Simulation summary

* WSe2/ZrSeS heterobilayer: r2SCAN+rVV10 with HSE06 band edges (remark: this method failed a lab check: barrier for holes) valence band discontinuity ΔEv (positive if higher in the bottom layer) -0.969 eV
* amorphous Y0.6Al0.4O1.09N0.27 on GaN: dielectric-dependent PBE0 (remark: a learned potential made the glass) calculated Eg (insulator) 4.723 eV
* P_Si at the SiO2/Si(001) interface, interface model with a dimer, areal density 1.69 × 10¹⁴ cm⁻²: r2SCAN (remark: energies inside the oxide are probably several eV too high; an idealized interface; this method failed its lab check) E(Si site, interior of Si) − E(main interface site) 0.27 eV, energy for Si-site substitution in the sixth atomic plane of Si with respect to the main interfacial site 0.28 eV, energy at the substitutional site in the third Si atomic layer relative to the main interface site 0.22 eV, E_rel (substitutional, Si atomic layer 2, main interface site = 0) 0.00 eV, substitutional impurity energy in the first atomic plane of silicon, referenced to the principal interfacial site 1.16 eV, energy at the Si site in bulk SiO2 relative to the main interface site 4.94 eV
* AlGaAs2 (112) (P-4m2) [zincblende (110)]/La2Si2O7 (011) (P21/c) interface: r2SCAN+rVV10 work of separation W_sep 0.87 J m-2, d_min (film–substrate) 1.80 Å, interfacial dipole 2.81 eV
* TiAl (101) (P4/mmm)/LaTaO4 (001) (P21/c) interface: r2SCAN+rVV10 (remark: this method failed a lab check: work of separation) work of separation W_sep 1.21 J m-2
* GaN channel with an a-Ga0.8Ta0.2O1.7 dielectric: dielectric-dependent PBE0 (remark: a learned potential made the glass) calculated Eg (insulator) 5.478 eV
* Rh (001)–LaAlO3 (10−14) interface: r2SCAN+rVV10 (remark: this method failed a lab check: a work of adhesion's change between two substrates) work of separation W_sep 1.73 J m-2, work of adhesion Wad (at most 2γ_metal) 1.73 J m-2, equilibrium contact angle 116 °
* a-ZrO2–crystalline TiZrN2 interface: r2SCAN with HSE06 band edges (remark: a learned potential made the glass; doubtful) Schottky barrier Φp 4.338 eV
* amorphous SiO2/largely crystalline HfO2 with an oxide layer of 50% La and 50% Th: r2SCAN with HSE06's opening (remark: a learned potential made the glass) calculated slab band gap 5.035 eV
* V on BAs(110): r2SCAN with HSE06 band edges (remark: this method failed a lab check: a barrier's change between two contacts on one III–V crystal; this method failed a lab check: a barrier's change between two nitrides or other such compounds on Si or Ge) Schottky barrier Φn 1.08 eV, Schottky barrier Φp 0.68 eV
* Pt3Si on AlN(000-1): r2SCAN interfacial energy 1.36 J m-2
* Lu3Si5 on Si(001), with segregated Be: r2SCAN interfacial energy 0.67 J m-2
* c-BN (110) covered by TiIr3: r2SCAN with HSE06 band edges (remark: this method failed its lab check) Schottky barrier Φn 3.22 eV, Schottky barrier Φp 2.56 eV
* ZrTe (10-10) (P-6m2)/CaGa4O7 (110) (C2/c) interface: r2SCAN+rVV10 (remark: this method failed a lab check: work of separation) work of separation W_sep 0.55 J m-2
* CuInSe2 (110) (I-42d)/MgGeAs2 (110) (I-42d) heterointerface: r2SCAN+rVV10 with HSE06 band edges (remark: not checked against measurements) valence band discontinuity ΔEv (positive if higher in the film) -0.05 eV, conduction band discontinuity ΔEc (positive if higher in the film) -0.82 eV
* a-SiO2–Ca interface: r2SCAN (remark: a learned potential made the glass) effective work function 3.019 eV, separated-electrode WF 2.772 eV